Formula; Symmetry; Functional; Average volume per atom [Å³ per atom]
Ta3VMo2; P4/mmm; SCAN; 16.1